Simulation summary

At the r²SCAN level, a neutral Si vacancy (next to 4 Si, 2 Ta and 2 V) in TiTa2VSi8 (C2) (36-atom cell, from the pure elements) shows a formation energy E_f of -0.15 eV.
At the r²SCAN level, a neutral K vacancy (V_K) in HgK2Se4Sn (#121) (32-atom supercell, referenced to the pure elements) shows a formation energy E_f of 3.48 eV.
At the SevenNet-0 (machine-learned potential) level, a neutral O vacancy (V_O) (site 6 of 8) in CdO8Sn6Zn (#6) (32-atom supercell, referenced to the pure elements) (remark: doubtful: it includes the strain energy of another functional's geometry) shows a formation energy E_f of 2.56 eV.
At the LDA level, a neutral As vacancy (V_As) in Al2As2InN (#119) (30-atom supercell, referenced to the pure elements) (remark: doubtful: it includes the strain energy of another functional's geometry) shows a formation energy E_f of 1.33 eV.